First-principles data

1. gaseous GeI3, name: triiodogermyl radical: binary-encounter-Bethe (BEB) theory on Hartree-Fock orbitals with an ωB97M-V threshold (remark: not checked against measurements) electron-impact ionization rate coefficient (Maxwellian electrons, kT = 2 eV) 9.9e-16 m³/s, electron-impact ionization rate coefficient (Maxwellian electrons, kT = 3 eV) 7.1e-15 m³/s, electron-impact ionization rate coefficient (Maxwellian electrons, kT = 5 eV) 3.9e-14 m³/s, electron-impact ionization rate coefficient (Maxwellian electrons, kT = 10 eV) 1.7e-13 m³/s
2. gas-phase dissociative electron attachment e⁻ + Rh(iPr-amd) → Rh + iPr-amd⁻, iPr-amd: N,N'-diisopropylacetamidinato: r2SCAN-D4//ωB97X-D3(BJ) (remark: not checked against measurements; a ground state's spin is unsure; an atom's spin-orbit lowering may be too small) thermochemical threshold energy at 0 K 1.19 eV
3. rutile titanium(IV) oxide, point defect Pd$_{i}$: HSE06 (remark: a further charge may be stable; a lower state may be missing; this method missed its lab check) highest stable charge 4 e, lowest stable charge 0.00 e
4. the reaction SiF2CH3* → CH3* + SiF2* on Si-terminated NiSi2(111): r2SCAN+rVV10//rev-vdW-DF2 (remark: the same calculation in rev-vdW-DF2 missed its lab check) activation barrier from the adsorbed reactant 1.59 eV
5. reactant-side complex (gas-phase protolysis, RhCl(CO)$_2$ + H$_2$O$_2$ → Rh(OOH)(CO)$_2$ + HCl), multiplicity: singlet: ωB97M-V//ωB97X-D3(BJ) (remark: not checked against measurements) enthalpy at 298 K relative to the separated reactants -108.2 kJ/mol
6. amorphous InGaZnO4 (cooled at 270 K/ps), O atom (bonded to 2 In and 2 Zn; 3.48 Å from the defect) at interstitial H (charge +1; as a hydroxyl; nearest metals Ga at 2.5 Å, Zn at 2.5 Å, Ga at 2.7 Å, Ga at 3.4 Å and In at 3.4 Å): r2SCAN (remark: such values missed their lab check; a learned potential made the glass) quadrupole coupling C_Q of ¹⁷O -2.00 MHz, field-gradient asymmetry η 0.52
7. 180° ferroelectric domain wall lying in the (21$\bar{3}$0) plane of wurtzite AlP, IDB* wall with one kink per 2.5 unit cells, moving by kink propagation: r2SCAN+rVV10 mean bond length of Al (inside a domain) 2.368 Å, mean bond length of Al (at the wall) 2.362 Å, mean bond length of Al (at the moving wall's transition state) 2.357 Å
8. the gas-phase dissociation RhCp(CO)(OH2)⁺ → Rh(CO)(OH2) + Cp⁺: ωB97M-V//ωB97X-D3(BJ) (remark: not checked against measurements) dissociation energy at 0 K 4.89 eV